With RPBE, we obtain for Al diffusion along the Σ13 (510)[001] symmetric tilt grain boundary in fcc Cu (remark: the same calculation in r2SCAN missed its lab check) a segregation energy from its most stable site in bulk Cu (negative if bound) of -0.09 eV.